DFT results

MACE-MPA-0 (machine-learned potential) gives CaBGeP (P4/nmm, #129) an elastic modulus C44 of 17.23 GPa.